{"compound": "La₃AsSe₆", "space_group": "#36", "method": "r2SCAN+rVV10", "number of electrons in occupied 4p states per Se atom": 4.6, "VBM-referenced center of mass of the occupied Se 4p partial DOS [eV]": -2.01}
{"compound": "Ce₂Hf₂O₅Se₂", "space_group": "#139", "method": "DFT-r2SCAN", "number of electrons in occupied 5d states per Ce atom": 1.3, "VBM-referenced center of mass of the occupied Ce 5d partial DOS [eV]": -4.32, "number of electrons in occupied 4f states per Ce atom": 1.2, "VBM-referenced center of mass of the occupied Ce 4f partial DOS [eV]": -0.49, "number of electrons in occupied 5d states per Hf atom": 1.7, "VBM-referenced center of mass of the occupied Hf 5d partial DOS [eV]": -6.18}
{"compound": "Y₃RhSn₃", "space_group": "#12", "method": "DFT-r2SCAN", "number of electrons in occupied 4d states per Y atom": 2.0, "centre of gravity of the occupied Y 4d states with respect to the Fermi energy [eV]": -1.96, "number of electrons in occupied 4d states per Rh atom": 8.5, "centre of gravity of the occupied Rh 4d states with respect to the Fermi energy [eV]": -2.35, "number of electrons in occupied 5s states per Sn atom": 1.3, "centre of gravity of the occupied Sn 5s states with respect to the Fermi energy [eV]": -7.74}
{"compound": "Ti₄CNS₂", "space_group": "#164", "method": "DFT-r2SCAN", "number of electrons in occupied 3d states per Ti atom": 2.7, "centre of gravity of the occupied Ti 3d states with respect to the Fermi energy [eV]": -3.20, "number of electrons in occupied 2p states per C atom": 3.4, "centre of gravity of the occupied C 2p states with respect to the Fermi energy [eV]": -3.76, "number of electrons in occupied 2p states per N atom": 4.2, "centre of gravity of the occupied N 2p states with respect to the Fermi energy [eV]": -5.71}
{"compound": "CaPd₂PtB", "space_group": "#123", "method": "DFT-r2SCAN", "number of electrons in occupied 4d states per Pd atom": 9.4, "centre of gravity of the occupied Pd 4d states with respect to the Fermi energy [eV]": -3.38, "number of electrons in occupied 5d states per Pt atom": 9.0, "centre of gravity of the occupied Pt 5d states with respect to the Fermi energy [eV]": -3.79, "number of electrons in occupied 2p states per B atom": 2.6, "centre of gravity of the occupied B 2p states with respect to the Fermi energy [eV]": -4.73}
{"compound": "BaAg₉Zn₃", "space_group": "#12", "method": "DFT-r2SCAN", "number of electrons in occupied 5p states per Ba atom": 6.0, "centre of gravity of the occupied Ba 5p states with respect to the Fermi energy [eV]": -13.73, "number of electrons in occupied 4d states per Ag atom": 9.9, "centre of gravity of the occupied Ag 4d states with respect to the Fermi energy [eV]": -4.97, "number of electrons in occupied 3d states per Zn atom": 10, "centre of gravity of the occupied Zn 3d states with respect to the Fermi energy [eV]": -7.65}
{"compound": "Li₂BaCu₂P₂", "space_group": "#166", "method": "DFT-r2SCAN", "number of electrons in occupied 5p states per Ba atom": 6.0, "centre of gravity of the occupied Ba 5p states with respect to the Fermi energy [eV]": -13.84, "number of electrons in occupied 3d states per Cu atom": 9.8, "centre of gravity of the occupied Cu 3d states with respect to the Fermi energy [eV]": -3.15, "number of electrons in occupied 3p states per P atom": 4.7, "centre of gravity of the occupied P 3p states with respect to the Fermi energy [eV]": -3.11}
{"compound": "Mg₆Cd₂Ga", "space_group": "#189", "method": "DFT-r2SCAN", "number of electrons in occupied 4d states per Cd atom": 10, "centre of gravity of the occupied Cd 4d states with respect to the Fermi energy [eV]": -9.39, "number of electrons in occupied 4s states per Ga atom": 1.7, "centre of gravity of the occupied Ga 4s states with respect to the Fermi energy [eV]": -6.36, "number of electrons in occupied 4p states per Ga atom": 3.6, "centre of gravity of the occupied Ga 4p states with respect to the Fermi energy [eV]": -2.67}
{"compound": "C₁₆H₁₅N₃O₅", "space_group": "#2", "method": "r2SCAN+rVV10", "number of electrons in occupied 2p states per N atom": 3.1, "VBM-referenced center of mass of the occupied N 2p partial DOS [eV]": -5.48}
{"compound": "Ca₄Pd₄Ga₃", "space_group": "#15", "method": "DFT-r2SCAN", "number of electrons in occupied 4d states per Pd atom": 9.5, "centre of gravity of the occupied Pd 4d states with respect to the Fermi energy [eV]": -3.21, "number of electrons in occupied 4s states per Ga atom": 1.4, "centre of gravity of the occupied Ga 4s states with respect to the Fermi energy [eV]": -6.43, "number of electrons in occupied 4p states per Ga atom": 2.7, "centre of gravity of the occupied Ga 4p states with respect to the Fermi energy [eV]": -2.27}
{"compound": "Sr₂Cu₃ZnGe₄", "space_group": "#115", "method": "DFT-r2SCAN", "number of electrons in occupied 4p states per Ge atom": 3.5, "centre of gravity of the occupied Ge 4p states with respect to the Fermi energy [eV]": -2.74}
{"compound": "YPdAu₂", "space_group": "#69", "method": "DFT-r2SCAN", "number of electrons in occupied 4d states per Y atom": 2.2, "centre of gravity of the occupied Y 4d states with respect to the Fermi energy [eV]": -3.25, "number of electrons in occupied 4d states per Pd atom": 9.4, "centre of gravity of the occupied Pd 4d states with respect to the Fermi energy [eV]": -2.96, "number of electrons in occupied 5d states per Au atom": 9.6, "centre of gravity of the occupied Au 5d states with respect to the Fermi energy [eV]": -4.84}